Simulation summary

According to MACE-MPA-0+D3(BJ) (machine-learned potential), PTaO4 (space group Cmmm, No. 65) has a bulk modulus B0 of 168 GPa.
According to PW91, L12 trinickel silicide (constrained to the Ni3Ge lattice) has a bulk modulus B0 of 155 GPa.